{"compound": "CuZn", "space_group": "R-3m", "system": "+2.25% (0001) biaxial strain, out-of-plane dimension fixed", "method": "PBE", "density of states within about 0.2 eV of the Fermi level [states/eV per atom]": 0.280, "mean in-plane stress, positive in tension [GPa]": 5.871}
{"compound": "TiOF", "space_group": "R-3m", "system": "+1% biaxial strain in the (0001) plane", "method": "SCAN", "density of states within about 0.2 eV of the Fermi level [states/eV per atom]": 0.612, "spin polarisation near the Fermi level [%]": 100, "largest spin moment on one atom [μB]": 0.955}
{"compound": "Ni3Cu3Sn2", "space_group": "Pm", "system": "-3% uniaxial strain along [100]", "method": "PBE", "density of states within about 0.2 eV of the Fermi level [states/eV per atom]": 0.486, "energy relative to the unstrained cell [meV/atom]": 3.125, "uniaxial stress, positive in tension [GPa]": -2.443}
{"compound": "ordered TiSi0.5Ge0.5", "space_group": "Pmmm", "system": "shear strain of +4.5% between the [010] and [001] directions", "method": "WC", "density of states within about 0.2 eV of the Fermi level [states/eV per atom]": 0.541}